compound; space group; method; result
TlC3H2S; #2; r²SCAN; "Tl 6s electron count per atom (filled states) 1.9; band center ε_6s − E_VBM of occupied Tl states -4.58 eV; Tl 6p electron count per atom (filled states) 0.9; C 2p electron count per atom (filled states) 3.1; H 1s electron count per atom (filled states) 0.7; band center ε_1s − E_VBM of occupied H states -6.77 eV"
Mg8Ga3Ge2; #65; r²SCAN; "Ga 4s electron count per atom (filled states) 1.6; Ga 4s-band center vs. EF (occupied states) -6.07 eV; Ga 4p electron count per atom (filled states) 3.2; Ga 4p-band center vs. EF (occupied states) -2.49 eV; Ge 4s electron count per atom (filled states) 1.7; Ge 4s-band center vs. EF (occupied states) -8.68 eV"
Rb2K2OAt2; #139; r2SCAN+rVV10; "At 6p electron count per atom (filled states) 5.7; band center ε_6p − E_VBM of occupied At states -3.11 eV"
NiTiVS4; Cm; r²SCAN; "S 3p electron count per atom (filled states) 4.7; band center ε_3p − E_VBM of occupied S states -3.87 eV"
SnAs3Te6; #11; r2SCAN+rVV10; "As 4p electron count per atom (filled states) 3.0; As 4p-band center vs. EF (occupied states) -3.92 eV; Te 5s electron count per atom (filled states) 1.9; Te 5s-band center vs. EF (occupied states) -11.05 eV; Te 5p electron count per atom (filled states) 4.1; Te 5p-band center vs. EF (occupied states) -2.66 eV"
Zr2PdAl6; P-3m1; r²SCAN; "Zr 4d electron count per atom (filled states) 3.2; Zr 4d-band center vs. EF (occupied states) -2.08 eV; Pd 4d electron count per atom (filled states) 9.3; Pd 4d-band center vs. EF (occupied states) -4.48 eV; Al 3p electron count per atom (filled states) 2.2; Al 3p-band center vs. EF (occupied states) -3.75 eV"
BaSr(SeO3)2; #148; r²SCAN; "Ba 5p electron count per atom (filled states) 6.0; band center ε_5p − E_VBM of occupied Ba states -11.22 eV; Se 4p electron count per atom (filled states) 2.2; band center ε_4p − E_VBM of occupied Se states -4.97 eV; O 2p electron count per atom (filled states) 5.0; band center ε_2p − E_VBM of occupied O states -2.64 eV"
AsOF3; P1; r2SCAN+rVV10; "As 4s electron count per atom (filled states) 0.6; band center ε_4s − E_VBM of occupied As states -9.08 eV; As 4p electron count per atom (filled states) 1.0; band center ε_4p − E_VBM of occupied As states -5.08 eV; O 2p electron count per atom (filled states) 4.9; band center ε_2p − E_VBM of occupied O states -2.13 eV"
YSn2; #65; r²SCAN; "Y 4d electron count per atom (filled states) 2.2; Y 4d-band center vs. EF (occupied states) -2.25 eV; Sn 5s electron count per atom (filled states) 1.4; Sn 5s-band center vs. EF (occupied states) -7.24 eV; Sn 5p electron count per atom (filled states) 2.7; Sn 5p-band center vs. EF (occupied states) -2.62 eV"
La2Pt4InGa3; #115; r²SCAN; "In 5s electron count per atom (filled states) 1.1; In 5s-band center vs. EF (occupied states) -5.99 eV; In 5p electron count per atom (filled states) 2.0; In 5p-band center vs. EF (occupied states) -3.35 eV; Ga 4s electron count per atom (filled states) 1.2; Ga 4s-band center vs. EF (occupied states) -6.82 eV"
skutterudite Rh2Ge3Se3; -; r²SCAN; "Se 4p electron count per atom (filled states) 4.3; band center ε_4p − E_VBM of occupied Se states -3.97 eV"
Na2GeP2; #72; r²SCAN; "Ge 4s electron count per atom (filled states) 1.3; band center ε_4s − E_VBM of occupied Ge states -9.41 eV; Ge 4p electron count per atom (filled states) 2.5; P 3p electron count per atom (filled states) 4.1; band center ε_3p − E_VBM of occupied P states -1.99 eV"
OsGa2; #70; r²SCAN; "Os 5d electron count per atom (filled states) 7.2; band center ε_5d − E_VBM of occupied Os states -2.52 eV; Ga 4s electron count per atom (filled states) 1.0; band center ε_4s − E_VBM of occupied Ga states -7.18 eV; Ga 4p electron count per atom (filled states) 2.1; band center ε_4p − E_VBM of occupied Ga states -4.61 eV"
C15H19CuN3O2; P-1; r2SCAN+rVV10; "C 2p electron count per atom (filled states) 2.8; band center ε_2p − E_VBM of occupied C states -6.18 eV; O 2p electron count per atom (filled states) 4.6; band center ε_2p − E_VBM of occupied O states -4.40 eV"
Cs2Pb2ICl5; #38; r2SCAN+rVV10; "Cs 5p electron count per atom (filled states) 6.0; band center ε_5p − E_VBM of occupied Cs states -7.84 eV; Pb 6s electron count per atom (filled states) 1.9; band center ε_6s − E_VBM of occupied Pb states -6.87 eV; Pb 6p electron count per atom (filled states) 1.3; I 5p electron count per atom (filled states) 5.5"
NaPbLaCl6; P-31c; r2SCAN+rVV10; "Cl 3p electron count per atom (filled states) 5.5; band center ε_3p − E_VBM of occupied Cl states -1.63 eV"